DFT results

[revPBE] Se4 Sn1 Ta1 (space group P2/m): electronic density of states near the Fermi level (within about 0.2 eV) = 0.418 states/eV per atom
[r²SCAN] Si1 Te2 Ti1 (space group Pmm2), P = 1.5 GPa: computed energy gap = 0.00 eV
[HSE06@PBE] ordered MgS0.625Se0.375 (space group P3m1): computed smallest valence-to-conduction band gap at the same k-point = 3.629 eV
[PBEsol] ordered Ta0.5Nb0.5C (space group P-6m2), biaxially strained by -1.2% in the (11-20) plane: electronic density of states near the Fermi level (within about 0.2 eV) = 0.822 states/eV per atom, mean Fermi velocity ⟨vF⟩ = 3.338 10⁵ m/s
[PBE] orthorhombic-I HfO2 (space group Pbca), +1.6% biaxial strain in the (100) plane: computed energy gap = 4.08 eV [observed: unstrained HfO2 (phase not stated): band gap 5.5 eV]
[MS2] Cd2ZnS3 (space group P3m1) (remark: doubtful: it includes the strain energy of another functional's geometry): formation energy from the elements = -0.67 eV/atom
[PBEsol] Ta3AlC2 MAX phase, biaxially strained by +1.5% in the (10-10) plane: computed energy gap = 0.00 eV
[PBE+D2] Ag1 Br6 Rb2 Sc1 (space group Fm-3m), biaxially strained by +4.5% in the (111) plane: computed smallest valence-to-conduction band gap at the same k-point = 2.873 eV
[PBEsol] Lu1 O3 V1 (space group Pm-3m), lattice fixed to that of PrVO3: electronic density of states near the Fermi level (within about 0.2 eV) = 0.566 states/eV per atom
[PBE+D3(BJ)] S1 Ta1 Te1 (space group R3m): atomic volume = 21.9 Å³/atom
[PBE+D3(BJ)] S4 Se2 Ti2 V1 (space group P3m1), (0001) biaxial strain, ε∥ = -3%, ε⊥ = 0: avg. NN distance rNN = 2.394 angstrom, minimum distance from V to its nearest neighbors = 2.351 angstrom, distance from vanadium to the furthest atom in its first coordination sphere = 2.354 angstrom
[rigid-ion Morse (force field)] Ca1 O6 Sr1 Ti2 (space group I-42m), under +1.5% shear between [100] and [001]: elastic strain energy = 0.903 meV/atom, shearing stress = 1.763 GPa
[PBE] Ge1 Ni1 Pd1 (space group P4/nmm), lattice fixed to that of IrPdGe: electronic density of states near the Fermi level (within about 0.2 eV) = 0.237 states/eV per atom
[GLLB-SC] SnHf3O8 (space group Cmmm): me* = 0.57 m_0
[PBE+D3(BJ)] I4 S1 Sb4 Se3 (space group Pm), under uniaxial strain of -1% in the [100] direction: elastic strain energy = 0.290 meV/atom, uniaxial tensile stress (negative in compression) = -0.291 GPa
[HSE06@PBE] SnSiS2Se2, sheet (remark: doubtful): E_vac − E_CBM = 5.59 eV